{"compound": "CoSi (cobalt monosilicide)", "space_group": "P213", "system": "freestanding 0.22 nm thick membrane with (100) surface orientation, made, thickness 4 atomic layers, two mixed Co/Si surfaces, each cut 0.87 Å above the underlying Co/Si layer", "method": "PBEsol on rescaled r2SCAN geometries", "remark": "the relaxation wasn't fully converged; functionals differ widely on its moments", "max. site magnetic moment [μB]": 0.56, "lowest signed atom-resolved magnetic moment (positive along the largest moment) [μB]": -0.02, "signed sum of atomic magnetic moments in the 4-atom cell [μB]": 1.08}
{"compound": "amorphous In-Ga oxide (In:Ga = 1:5)", "system": "O atom (bonded to 1 In and 2 Ga at 1.82 to 2.07 Å), defect-free, quenched sample 1", "method": "r2SCAN with semicore states", "remark": "such values missed their lab check; a learned potential made the glass", "oxygen-17 quadrupolar coupling C_Q [MHz]": 5.00}
{"compound": "the gas-phase dissociative ionization e⁻ + RhCp(PH3) → Rh(PH3)⁺ + Cp + 2 e⁻", "method": "PBE0-D3(BJ)//ωB97X-D3(BJ)", "remark": "not checked against measurements; a ground state's spin is unsure", "thermochemical threshold at 0 K [eV]": 9.68}
{"compound": "hydroxylated α-Al2O3(0001) surface (15.3 bridging OH nm⁻²)", "system": "reaction O-H* + Hf(OtBu)4 → O-Hf(OtBu)3* + tBuOH (first ligand exchange), A = 1.37 nm² per surface cell", "method": "rev-vdW-DF2//r2SCAN+rVV10", "remark": "not checked against measurements", "adsorption energy before reaction (negative if bound) [eV]": -1.45, "reaction energy with both reactants and products at infinite separation [eV]": -1.18, "overall reaction energy at the best site found, separated reactants to separated products [eV]": -1.62, "product-complex energy relative to the separated reactants (products adsorbed, not yet desorbed) [eV]": -1.64, "E_des (product) [eV]": 0.46}